4H-silicon carbide (space group P6_3mc), Ti_Si-V_C associate, hk configuration, C(h) and Si(k) sites, total magnetic moment 1 μ_B for q = +1 and 0 μ_B for q = 0 by HISS (remark: the spin is unsure; a lower electronic state was found; such barriers missed their lab check, and real ones can be far lower) => Marcus capture barrier (electron capture at charge +1) 0.92 eV, classical capture barrier from the configuration-coordinate curves (hole capture at charge 0) 0.76 eV, Marcus capture barrier (hole capture at charge 0) 0.59 eV
Si44N62H26 model of a-SiN:H with 20% hydrogen content, one NH3 molecule, guest stationary in the most stable position of one cell, its centre 2.24 Å from the nearest atom of the empty glass, nearest guest–host pair N–Si at 1.83 Å by r2SCAN+rVV10 (remark: the glass is a bond-switching model; bonds of the glass change; for the intact gas, which may also react with the glass) => Bader charge of the molecule -0.03 e, longest bond length in the molecule 1.030 Å, largest displacement of an atom of the glass 0.86 Å, strain energy of the glass 1.63 eV
a regular O atom near the interface of amorphous SiO2 on amorphous InGaZnO4 (model 2), 1.3 Å into the amorphous InGaZnO4 from interface 2, total charge +1, reaction: O-H → H on another O, sought towards the channel's middle by HISS (remark: one path at one site in one model; not checked against measurements) => forward barrier 1.47 eV, reverse barrier 0.41 eV, reaction energy (final less initial state) 1.07 eV
gaseous GeMe3(StBu)⁻, doublet, anion of: (tert-butanethiolato)trimethylgermane by ωB97X-D3(BJ) (remark: the ion is at best metastable) => highest Hirshfeld spin population on one methyl ligand 0.17, Hirshfeld spin population on the tert-butanethiolato ligand 0.35
amorphous Ta2O5 with 4.7 OH per nm², surface O atom (bonded to H and Ta, and to Al of the adsorbate; 2.2 Å below the adsorbate-free surface's top heavy atom) beside the adsorbed product of the step O-H* + AlMe3 → O-AlMe2* + CH4, coverage 0.79 per nm² by r2SCAN on r2SCAN+rVV10 geometries (remark: one small patch, and a learned potential made the glass; the surface is metastable, as it has a lower form; the product may have lower forms) => Bader charge of O (ground state) -1.41 e, Bader charge of O (with the core hole, counting its charge) -0.85 e
the aqueous conversion of [V(OH)3(H2O)3] (octahedral, triplet) to [V(OH)3(H2O)2] (trigonal bipyramidal, triplet), balanced by liquid water by PBE0-D3(BJ)/SMD//B3LYP-D4 with no outer waters (remark: not checked against measurements) => standard Gibbs energy change at 25 °C -23.1 kJ/mol
amorphous SiO2 film surface with an areal OH density of 4.1/nm², reaction [C8H11O2Si]* + Ru(tmm)(CO)3 → [C8H11O2Si]Ru(tmm)(CO)2* + CO (Ru(tmm)(CO)3 = tricarbonyl(trimethylenemethane)ruthenium) at a full inhibitor layer of trimethoxy(phenyl)silane (bound by SiPh(OMe)3 + H* → SiC8H11O2* + CH4O; 2.1 per nm²), surface cell area 1.45 nm² by ωB97M-V//r2SCAN+rVV10 (remark: not checked against measurements; one patch of a glass that a learned potential made; the slab has a lower form) => reaction energy (from the separated reactants to the adsorbed products) 0.60 eV, reaction energy (from the separated reactants to the separated products) 0.70 eV
F⁻-assisted hydrolysis of the Si–O bond in Si(OSiH3)2F-OSiH3 (SiO2 cluster model) in aqueous solution, 3 additional explicit water molecules, 1 M etchant, associative mechanism by ωB97M-V/SMD//B3LYP-D4 (remark: this method missed its lab check) => electronic energy of the product complex relative to the separated reactants -45.0 kJ/mol
4-layer MoS2 slab with stacking order AbA BcB CaC AbA, stacking order: bottom → top, anions: uppercase by LDA (remark: not checked against measurements; the LDA lacks long-range dispersion) => interlayer binding energy (per interface) 12.64 meV/Å²
diamond cubic silicon, point defect Bi_Si, most stable geometry for each charge state by HSE06 => relaxation volume (charge +1, Fermi level at the valence band top) 15.3 Å³, relaxation volume (charge +1, Fermi level at the conduction band bottom) 12.5 Å³, slope of the formation energy with tensile biaxial strain in the (001) plane (charge +1, Fermi level at the valence band top) -118 meV/%, slope of the formation energy with tensile strain under uniaxial stress along [110] (charge +1, Fermi level at the valence band top) -55 meV/%
cubic Li3Au intermetallic (space group Fm-3m), r2SCAN-relaxed structure by LAK (remark: the lattice has imaginary phonons at 295 K in one or more functionals) => product ρλ of resistivity and mean free path (constant mean free path) 12.4 ×10⁻¹⁶ Ω m²
amorphous In-Ga-Zn-O (In:Ga:Zn = 5:1:6), O atom (of those within 4 Å) whose 1s level changes most at an O vacancy holding one H (charge -1; with two electrons trapped on metals) by r²SCAN (remark: such values missed their lab check; a learned potential made the glass; most sites may ionize in a larger cell; some sites aren't minima in HSE06; some sites include a lasting rearrangement of the glass; most sites are probably less stable than at charge +1) => size of the quadrupole coupling C_Q of ¹⁷O (mean over 12 sites) 3.31 MHz, size of the quadrupole coupling C_Q of ¹⁷O (lowest of 12 sites) 1.55 MHz, size of the quadrupole coupling C_Q of ¹⁷O (highest of 12 sites) 4.99 MHz, scatter (1σ) of the size of the quadrupole coupling C_Q of ¹⁷O (over 12 sites) 1.12 MHz